First-principles data

r²SCAN gives ZrNbN (P4/nmm) an elastic constant C11 of 318 GPa, an elastic constant C12 of 146 GPa, an elastic constant C13 of 140 GPa, an elastic constant C33 of 394 GPa, an elastic constant C44 of 102 GPa and an elastic constant C66 of 127 GPa.

r²SCAN predicts that Cs₂F₄Mg (#139) has an elastic constant C11 of 71.7 GPa, an elastic constant C12 of 33.8 GPa, an elastic constant C13 of 21.0 GPa, an elastic constant C33 of 52.5 GPa, an elastic constant C44 of 11.9 GPa and an elastic constant C66 of 38.9 GPa.

r²SCAN+rVV10 gives CuTe₅Y₆ (#12) an elastic constant C11 of 105 GPa, an elastic constant C12 of 30.4 GPa, an elastic constant C13 of 42.2 GPa, an elastic constant C22 of 105 GPa, an elastic constant C23 of 41.4 GPa and an elastic constant C33 of 92.4 GPa.

r²SCAN+rVV10 gives CoCrSe₄ (#10) an elastic constant C11 of 54.6 GPa, an elastic constant C12 of 38.2 GPa, an elastic constant C13 of 40.0 GPa, an elastic constant C22 of 131 GPa, an elastic constant C23 of 40.1 GPa and an elastic constant C33 of 114 GPa.

r²SCAN predicts that AlGa₃Hf₂ (#65) has an elastic constant C11 of 213 GPa, an elastic constant C12 of 71.3 GPa, an elastic constant C13 of 82.2 GPa, an elastic constant C22 of 199 GPa, an elastic constant C23 of 62.6 GPa and an elastic constant C33 of 199 GPa.

r²SCAN+rVV10 predicts that C₄H₁₀N₁₆O₈ (#2) has an elastic constant C44 of 8.3 GPa, an elastic constant C55 of 9.7 GPa, an elastic constant C66 of 2.7 GPa, an elastic constant C14 of 2.2 GPa, an elastic constant C15 of 1.2 GPa and an elastic constant C16 of -2.0 GPa.

r²SCAN gives CoGeNb (#62) an elastic constant C44 of 111 GPa, an elastic constant C55 of 115 GPa and an elastic constant C66 of 139 GPa.

r²SCAN predicts that Rh2VGa (P4/mmm) has an elastic constant C11 of 389 GPa, an elastic constant C12 of 80.3 GPa, an elastic constant C13 of 184 GPa, an elastic constant C33 of 308 GPa, an elastic constant C44 of 128 GPa and an elastic constant C66 of 83.2 GPa.

r²SCAN predicts that Sn₆TmV₆ (#191) has an elastic constant C11 of 254 GPa, an elastic constant C12 of 75.8 GPa, an elastic constant C13 of 59.9 GPa, an elastic constant C33 of 268 GPa and an elastic constant C44 of 79.2 GPa.

r²SCAN predicts that Sr5AgO6 (C2/m) has an elastic constant C46 of -7.1 GPa.

r²SCAN gives CuIn₄IrSr₂ (#38) an elastic constant C11 of 95.5 GPa, an elastic constant C12 of 54.2 GPa, an elastic constant C13 of 28.4 GPa, an elastic constant C22 of 107 GPa, an elastic constant C23 of 38.1 GPa and an elastic constant C33 of 63.6 GPa.

r²SCAN+U predicts that B₂CrO₆Y (#148) has an elastic constant C15 of -22.1 GPa.

r²SCAN predicts that Al₃ClGe₃Na₄O₁₂ (#218) has an elastic constant C11 of 80.6 GPa, an elastic constant C12 of 44.1 GPa and an elastic constant C44 of 31.2 GPa.

r²SCAN gives ZrNb4Mo (C2/m) an elastic constant C46 of -11.1 GPa.

r²SCAN gives Na₂LiP₃O₉·4H₂O (#2) an elastic constant C44 of 12.3 GPa, an elastic constant C55 of 17.1 GPa, an elastic constant C66 of 16.2 GPa, an elastic constant C14 of -2.2 GPa, an elastic constant C15 of 3.7 GPa and an elastic constant C16 of 0.2 GPa.

r²SCAN gives NbNiRh (Amm2) an elastic constant C44 of 96.1 GPa, an elastic constant C55 of 47.6 GPa and an elastic constant C66 of 100 GPa.

r²SCAN predicts that AlGaMgS₄ (#74) has an elastic constant C11 of 154 GPa, an elastic constant C12 of 34.6 GPa, an elastic constant C13 of 66.3 GPa, an elastic constant C22 of 166 GPa, an elastic constant C23 of 69.1 GPa and an elastic constant C33 of 130 GPa.

r²SCAN+rVV10 gives H₇NO₈P₂Zn (#14) an elastic constant C44 of 21.1 GPa, an elastic constant C55 of 11.5 GPa, an elastic constant C66 of 22.5 GPa, an elastic constant C15 of -0.8 GPa, an elastic constant C25 of 10.6 GPa and an elastic constant C35 of 6.5 GPa.

r²SCAN+rVV10 predicts that Ba₂GaS₅Y (#2) has an elastic constant C45 of -1.4 GPa, an elastic constant C46 of -2.4 GPa and an elastic constant C56 of 0.9 GPa.

r²SCAN predicts that Mg₈Ni₂Rh (#12) has an elastic constant C46 of 13.0 GPa.

r²SCAN predicts that Ti2Ni2Sn (P4/mbm) has an elastic constant C11 of 258 GPa, an elastic constant C12 of 110 GPa, an elastic constant C13 of 118 GPa, an elastic constant C33 of 214 GPa, an elastic constant C44 of 81.4 GPa and an elastic constant C66 of 74.8 GPa.

r²SCAN gives LaYNi2Si2 (P-3m1) an elastic constant C11 of 166 GPa, an elastic constant C12 of 91.7 GPa, an elastic constant C13 of 75.2 GPa, an elastic constant C33 of 130 GPa, an elastic constant C44 of 44.4 GPa and an elastic constant C14 of 5.5 GPa.

r²SCAN+rVV10 predicts that C₃H₁₀Br₃NSn (#4) has an elastic constant C46 of 1.6 GPa.

r²SCAN gives CaCu5-type YCu5 (P6/mmm) an elastic constant C11 of 177 GPa, an elastic constant C12 of 90.9 GPa, an elastic constant C13 of 92.1 GPa, an elastic constant C33 of 214 GPa and an elastic constant C44 of 48.8 GPa.